Computed values

| crystal | system | method | remark | result |
|---|---|---|---|---|
| amorphous In-Ga-Zn-O (In:Ga:Zn = 1:2:1) | O atom (bonded to 1 In and 2 Ga at 1.88 to 2.15 Å), undefected host, quenched structure no. 8 | HSE06 on r²SCAN geometries | such values missed their lab check; a learned potential made the glass | ¹⁷O NMR quadrupolar coupling parameter C_Q -4.24 MHz |
| In-Zn-O in the amorphous phase (In:Zn at. ratio 1:2) | O atom (of a hydroxyl; neighbours Zn at 2.04 Å (which has 4 O), In at 2.16 Å (6 O), Zn at 2.20 Å (5 O); H at 0.974 Å; 0.97 Å from the defect) at interstitial H (charge +1; as a hydroxyl; nearest metals Zn at 2.4 Å, Zn at 2.5 Å, Zn at 2.5 Å, In at 2.6 Å and Zn at 2.6 Å) | LAK on r²SCAN geometries | such values missed their lab check; a learned potential made the glass | ¹⁷O NMR quadrupolar coupling parameter C_Q -5.96 MHz; quadrupolar asymmetry 0.27 |
| amorphous Ga-Zn oxide (Ga:Zn = 2:1) | O atom (neighbours Ga at 1.82 Å (which has 4 O), Ga at 1.88 Å (5 O), Zn at 1.97 Å (5 O); 2.64 Å from the defect) at an O vacancy holding one H (charge -1; as H on metal; the missing O was bonded to 2 Ga and 1 Zn; nearest metals Ga at 1.7 Å, Zn at 2.0 Å, Ga at 2.5 Å, Zn at 3.0 Å and Ga at 3.1 Å) | LAK on r²SCAN geometries | such values missed their lab check; a learned potential made the glass; metals trap two of the electrons | ¹⁷O NMR quadrupolar coupling parameter C_Q 5.32 MHz; quadrupolar asymmetry 0.34 |
| amorphous In-Ga-Zn-O (In:Ga:Zn = 3:2:1) | O atom (bonded to 2 In and 1 Ga; to 2 In and 2 Ga without the defect; 3.67 Å from the defect) at interstitial H (charge +1; as a hydroxyl; nearest metals Ga at 2.3 Å, Zn at 2.5 Å, Ga at 2.7 Å, In at 2.7 Å and Ga at 3.0 Å) | r2SCAN | such values missed their lab check; a learned potential made the glass | ¹⁷O NMR quadrupolar coupling parameter C_Q 4.32 MHz; quadrupolar asymmetry 0.54 |
| amorphous Ga-Zn oxide (Ga:Zn = 1:1) | O atom (neighbours Ga at 1.91 Å (which has 4 O), Ga at 1.92 Å (4 O), Ga at 1.98 Å (4 O); 2.19 Å from the defect) at an O vacancy (charge +2; the missing O was bonded to 3 Ga; nearest metals Ga at 1.8 Å, Ga at 1.8 Å, Ga at 2.3 Å, Zn at 3.3 Å and Zn at 3.4 Å) | HSE06 on r²SCAN geometries | such values missed their lab check; a learned potential made the glass; includes a lasting rearrangement of the glass | ¹⁷O NMR quadrupolar coupling parameter C_Q 6.26 MHz; quadrupolar asymmetry 0.47 |
| amorphous InGaZnO4 (cooled at 3 K/ps) | O atom (bonded to 2 In, 1 Ga and 1 Zn; 2.97 Å from the defect) at interstitial H (charge -1; as a hydroxyl; nearest metals Zn at 2.5 Å, In at 2.6 Å, In at 2.7 Å, In at 2.7 Å and In at 2.7 Å) | LAK on r²SCAN geometries | such values missed their lab check; a learned potential made the glass; metals trap two of the electrons, and in HSE06 such forms are almost never as stable as charge +1; includes a lasting rearrangement of the glass | ¹⁷O NMR quadrupolar coupling parameter C_Q -2.47 MHz |
| Ga2O3 with an amorphous structure | O atom (bonded to 3 Ga at 1.86 to 1.95 Å), undefected host, quenched structure no. 7 | HSE06 on r²SCAN geometries | such values missed their lab check; a learned potential made the glass | ¹⁷O NMR quadrupolar coupling parameter C_Q 5.22 MHz |
| amorphous In-Ga-Zn-O (In:Ga:Zn = 1:3:6) | O atom (bonded to 2 Ga and 1 Zn; 1.85 Å from the defect) at interstitial H (charge +1; as a hydroxyl; nearest metals Zn at 2.4 Å, Zn at 2.4 Å, Zn at 2.5 Å, In at 2.8 Å and Ga at 2.8 Å) | HSE06 on r²SCAN geometries | such values missed their lab check; a learned potential made the glass; includes a lasting rearrangement of the glass | ¹⁷O NMR quadrupolar coupling parameter C_Q 3.91 MHz |
| Ga-Zn-O in the amorphous phase (Ga:Zn at. ratio 5:1) | O atom (bonded to 3 Ga; 3.94 Å from the defect) at interstitial H (charge -1; as a hydroxyl; nearest metals Ga at 2.4 Å, Ga at 2.5 Å, Ga at 2.8 Å, Ga at 3.0 Å and Ga at 3.2 Å) | LAK on r²SCAN geometries | such values missed their lab check; a learned potential made the glass; metals trap two of the electrons; includes a lasting rearrangement of the glass | ¹⁷O NMR quadrupolar coupling parameter C_Q 3.59 MHz |
| amorphous In-Ga-Zn-O (In:Ga:Zn = 5:1:3) | O atom (neighbours Ga at 1.89 Å (which has 4 O), Zn at 1.92 Å (4 O), Zn at 2.04 Å (4 O); 3.27 Å from the defect) at interstitial H (charge -1; as H on metal; nearest metals In at 1.8 Å, In at 1.9 Å, Zn at 2.7 Å, Zn at 3.4 Å and In at 3.4 Å) | LAK on r²SCAN geometries | such values missed their lab check; a learned potential made the glass; usually not the lowest form at this charge; includes a lasting rearrangement of the glass | ¹⁷O NMR quadrupolar coupling parameter C_Q 3.87 MHz; quadrupolar asymmetry 0.51 |
| amorphous In-Ga-Zn-O (In:Ga:Zn = 3:1:1) | O atom (bonded to 2 In and 1 Ga; 3.55 Å from the defect) at an O vacancy (charge +2; the missing O was bonded to 2 In and 1 Ga; nearest metals Ga at 2.1 Å, In at 2.2 Å, In at 2.3 Å, In at 3.2 Å and Zn at 3.3 Å) | LAK on r²SCAN geometries | such values missed their lab check; a learned potential made the glass; includes a lasting rearrangement of the glass | ¹⁷O NMR quadrupolar coupling parameter C_Q 5.85 MHz |
| In-Zn-O in the amorphous phase (In:Zn at. ratio 1:5) | O atom (bonded to 4 Zn; 3.17 Å from the defect) at an O vacancy (charge 0; the missing O was bonded to 4 Zn; nearest metals Zn at 1.7 Å, Zn at 1.7 Å, Zn at 1.8 Å, Zn at 2.4 Å and Zn at 3.2 Å) | HSE06 on r²SCAN geometries | such values missed their lab check; a learned potential made the glass | ¹⁷O NMR quadrupolar coupling parameter C_Q 2.73 MHz |